Calculated properties

When the dissociation of adsorbed O2 into 2 O adatoms on Ru(0001) with CO preadsorbed at 5.9 nm⁻² (1.02 nm² of surface per periodic cell) is calculated with harmonic transition-state theory on r2SCAN+rVV10//rev-vdW-DF2 (remark: the same calculation in rev-vdW-DF2 missed its lab check on clean surfaces' barriers; an adsorbed state may be short-lived; no saddle, as the path falls straight to the products), the log10 of the forward rate constant in s⁻¹ (200 °C) is 12.1, the log10 of the forward rate constant in s⁻¹ (300 °C) is 12.2 and the log10 of the forward rate constant in s⁻¹ (400 °C) is 12.3. When a Zn atom (bonded to 5 O at 1.97 to 2.27 Å) in amorphous In-Ga-Zn-O (In:Ga:Zn = 4:1:1) (melt-quench model no. 7, without defects) is calculated with HSE06 on r2SCAN geometries (remark: such values missed their lab check; a learned potential made the glass), the quadrupole coupling C_Q of ⁶⁷Zn is -16.9 MHz. We ran PBEsol on the H adatom on the (111) surface of Co [Fm-3m] (H in a mid-terrace hcp site on unreconstructed vicinal (332), coordinated to 3 terrace Co, close-packed B-type steps (triangular microfacet), terrace width 11.3 Å, one H per 7.3 Å of step) and found that its magnetic moment of H is 0.0 μB. When a C atom (bonded to H and 2 C, and to Rh of the surface; one of 3 alike) of intact adsorbed pyridine on adsorbate-free Rh(111) (surface coverage 1.01 nm⁻²) is calculated with PBEsol ΔSCF on r2SCAN+rVV10 geometries (remark: not checked against measurements), the core-level C 1s binding-energy shift (relative to C bonded to H and 2 C in gaseous pyridine, a mean over 3 such atoms, after adding the adsorbate-free surface's work function) is -1.35 eV. We ran LAK with a full core hole on r2SCAN geometries on an O atom (neighbours Zn at 1.90 Å (which has 4 O), Zn at 1.97 Å (4 O), Zn at 2.01 Å (4 O), In at 2.07 Å (5 O); 2.3 Å from the defect) at an O vacancy (charge +2; the missing O was bonded to 2 In and 2 Zn; nearest metals In at 2.2 Å, Zn at 2.3 Å, Zn at 2.5 Å, In at 2.7 Å and Zn at 2.9 Å) in amorphous In-Zn oxide (In:Zn = 1:1) (remark: such values missed their lab check; a learned potential made the glass; includes a lasting rearrangement of the glass) and found that its shift of the onset of the O K-edge absorption (relative to the same atom without the defect) is 0.37 eV and its shift of the centroid of the O K-edge absorption (relative to the same atom without the defect) is -0.07 eV. When P_In in ZB InP (charge +1, spin 1/2, about C3v symmetry, nucleus: In with 4 P at 2.54 to 2.61 Å, 6.44 Å from the atom with the most spin, mean of 3 alike) is calculated with HSE06 (remark: its structure isn't quite that of the measured centre; the isotropic part lacks core polarization), the principal ¹¹⁵In hyperfine value (smallest in size) is 91.8 MHz, the principal ¹¹⁵In hyperfine value (middle in size) is 93.9 MHz and the principal ¹¹⁵In hyperfine value (largest in size) is 109 MHz. When the product complex of the gas-phase protolysis Ta(N(CH3)2)5 + CH3CH(CH3)OH → Ta(CH3CH(CH3)O)(N(CH3)2)4 + HN(CH3)2 (in the singlet electronic state) is calculated with ωB97X-D3(BJ), the entropy at 298 K and 1 bar relative to the separated reactants is -210.5 J/(mol K) and the total Hirshfeld charge on the first reactant's atoms is 0.07 e. When vanadium diffusion via vacancies in Al3 Ru2 [I4/mmm] (replacing ruthenium, with a ruthenium-site vacancy as its partner) is calculated with RPBE on r2SCAN geometries (remark: not checked against measurements; an upper bound; activation energies built on it missed their lab check), the migration barrier (within the (001) plane) is 2.98 eV, the upper bound on the migration barrier (in all three dimensions) is 6.10 eV and the top of the highest hop in which the guest moves (above the lowest guest-vacancy pair) is 2.59 eV. When the reaction Ni(tmeda)Cl2* → Ni(CH3N(CH2)CH2CH2N(CH3)CH3)Cl2* + H* on Ni/Si-terminated NiSi(111) precovered with 2.6 N(CH3)2 per nm² (1.54 nm² cell, tmeda: tetramethylethylenediamine) is calculated with harmonic transition-state theory on RPBE//rev-vdW-DF2 (remark: the barrier may be too low, as DFT didn't follow the whole path; may be too fast, as any rise to the separated fragments isn't counted; may be bound too weakly, as this method favours another spin), the log10 of the reaction probability per collision from the gas (300 °C, if the layer doesn't block it) is -29.0. We ran r2SCAN-D4//ωB97X-D3(BJ) on the gas-phase dissociation Rh(iPr-amd)(C2H4) → Rh(iPr-amd) + C2H4 (iPr-amd: N,N'-diisopropylacetamidinato) (remark: not checked against measurements; a ground state's spin is unsure) and found that its bond dissociation energy at 0 K is 2.17 eV. We ran r2SCAN on H_i in alpha-CaF2 (total magnetization (μB): 1 for q = 0, 0 for q = -1) (remark: one charge is never the lowest (negative U); this method missed its lab check) and found that its transition level above valence band (0/-1) is 4.67 eV and its transition level below conduction band (0/-1) is 3.37 eV. When Be on La's site in rhombohedral LaAlO3 [R-3c] is calculated with HSE06, the distance from the Be atom to its nearest neighbour, O (charge +1) is 1.65 Å, the displacement of the Be atom from the lattice site (charge +1) is 1.21 Å, the distance from the Be atom to its nearest neighbour, O (charge -1) is 1.55 Å and the displacement of the Be atom from the lattice site (charge -1) is 1.38 Å. When P_O in cubic Y2O3 is calculated with r2SCAN, the distance from the P atom to its nearest neighbour, O (charge +7) is 1.53 Å and the displacement of the P atom from the lattice site (charge +7) is 2.36 Å. When a Cl atom (in BCl2; bonded to B) of reacted BCl3 (split into BCl2 (on Ga and O) and Cl (on Ga)) on clean β-Ga2O3(010) slab (surface coverage 0.73 nm⁻²) is calculated with PBEsol ΔSCF on r2SCAN+rVV10 geometries (remark: its lab check passed, but had no case like this; the surface is metastable, as it has a lower form; other products may be lower), the core-level Cl 2p3/2 binding energy (from the vacuum level of the adsorbate-free surface, calibrated to one measured line) is 205.26 eV. When interstitial Mo in InAl3P4 [P-43m] (an ordered alloy) is calculated with r2SCAN, the Bader charge of the Mo atom (defect charge +3) is 0.81 e, the Bader charge of the Mo atom (defect charge +2) is 0.50 e, the Bader charge of the Mo atom (defect charge +1) is 0.17 e and the Bader charge of the Mo atom (defect charge 0) is -0.10 e. When the gas-phase protolysis Ti(NH2)CpCl2 + NH3 → Ti(NH2)2CpCl + HCl is calculated with transition-state theory with Eckart tunneling on ωB97M-V//ωB97X-D3(BJ) (remark: this method missed its lab check on rates), the log10 of the reaction probability per collision (100 °C, high-pressure limit) is -13.2, the log10 of the reaction probability per collision (200 °C, high-pressure limit) is -11.3, the log10 of the reaction probability per collision (300 °C, high-pressure limit) is -10.1 and the log10 of the reaction probability per collision (400 °C, high-pressure limit) is -9.3. We ran B3LYP-D4/C-PCM on the third TS of the aqueous Si(OSiH3)(OH)2-OSiH3 + H3PO4 reaction (Si-O bond-breaking pathway, cluster model of SiO2) (4 further explicit waters, etchant at 1 mol/L, associative path; at this point: Si-O breaks) and found that its Si-O distance (bond to the leaving group) is 2.246 Å and its magnitude of the imaginary frequency is 91 cm-1. We ran HSE06+D3(BJ)//r2SCAN+rVV10 on a 2-atom Al cluster on bare Ge(100), with buckled dimers (p(2×2)) (lowest form found, unreacted with the surface) (remark: the same calculation in r2SCAN+rVV10 missed its lab check; may include a change of the surface itself; the intact adatom is only metastable) and found that its binding energy per atom against isolated adatoms (positive if bound) is 0.69 eV and its energy to detach one atom as an isolated adatom is 1.37 eV. When the etch step (*N)2(*NH)SiF + HF(g) + MeOH(g) → (*N)2SiF2···*NH2 + CH3OH(g) (HF adding across the Si-N back bond (to *NH), with MeOH as the proton's relay) on β-Si3N4(0001) with 6.0 NH2 and 6.0 NH per nm² (1.50 nm² cell) is calculated with r2SCAN+rVV10, the highest occupied level of the slab (before the step, relative to vacuum) is -4.42 eV, the lowest unoccupied level of the slab (before the step, relative to vacuum) is -0.56 eV, the highest occupied level of the slab (after the step, with any gaseous product gone, relative to vacuum) is -4.48 eV and the lowest unoccupied level of the slab (after the step, with any gaseous product gone, relative to vacuum) is -0.70 eV. We ran r2SCAN+rVV10//rev-vdW-DF2 on N2/D0_23-ZrAl3(110) (Al-terminated) (remark: the same calculation in rev-vdW-DF2 missed its lab check on binding energies) and found that its harmonic free energy of adsorption at 10 Pa (200 °C) is 0.57 eV, its harmonic free energy of adsorption at 10 Pa (300 °C) is 0.82 eV and its harmonic free energy of adsorption at 10 Pa (400 °C) is 1.07 eV. We ran r2SCAN on an O atom (of a hydroxyl; neighbours Zn at 1.97 Å (which has 4 O), Zn at 2.19 Å (5 O); H at 0.976 Å; 0.98 Å from the defect) at interstitial H (charge -1; as a hydroxyl; nearest metals Zn at 2.4 Å, Zn at 2.5 Å, Zn at 2.5 Å, Zn at 2.5 Å and In at 3.1 Å) in amorphous InZnO_x (In/Zn = 1/2) (remark: not checked against measurements; a learned potential made the glass; it may ionize in a larger cell; metals trap two of the electrons, and in HSE06 such forms are almost never as stable as charge +1; includes a lasting rearrangement of the glass; without the cell's charged background, about 0.2 eV higher per unit of positive charge; with the core hole its sign may differ) and found that its initial-state O 1s binding-energy shift (relative to its element's mean in the defect-free film) is -0.05 eV and its initial-state O 1s binding-energy shift (relative to the same atom without the defect) is 0.13 eV. When an O atom (neighbours Ga at 1.84 Å (which has 4 O), In at 2.08 Å (5 O), In at 2.14 Å (5 O); 3.66 Å from the defect) at an O vacancy (charge +2; the missing O was bonded to 1 In and 2 Ga; nearest metals Ga at 1.7 Å, Ga at 1.8 Å, In at 2.1 Å, Ga at 2.9 Å and Ga at 3.2 Å) in amorphous InGaO_x (In/Ga = 1/1) (broadening of 1 eV, energy axis shifted so the ZnO peak matches experiment) is calculated with LAK with a full core hole on r2SCAN geometries (remark: not checked against measurements; a learned potential made the glass; includes a lasting rearrangement of the glass), the peak cross-section of the O K-edge absorption (the only peak) is 1.08 Mb. We ran HSE06-D3(BJ)//r2SCAN+rVV10 with a ωB97M-V cluster correction on the etch step (*Si)2SiF2 + Cl(g) → (*Si)SiClF2 + *Si• (Cl• breaking the Si-Si back bond; once the site has reacted with 1 F2) on Si(111) covered by 1 ML F (one per top Si atom) (simulation cell with a 1.15 nm² cross-section parallel to the surface) (remark: not checked against measurements; an adsorbed atom starts beneath the surface; its electronic state is in doubt; without the halogen atom's spin-orbit coupling) and found that its reaction energy (from the separated reactants to the product) is -2.26 eV. We ran r2SCAN+rVV10 on the etch step ClF3(g) → ClF2 (on 1 O) + F (on 1 Zr) (ClF3 breaking its Cl-F bond) on pristine monoclinic ZrO2(-111) (computational cell spanning 1.33 nm² in the surface plane) and found that its highest occupied level of the slab (before the step, relative to vacuum) is -6.88 eV and its lowest unoccupied level of the slab (before the step, relative to vacuum) is -2.72 eV.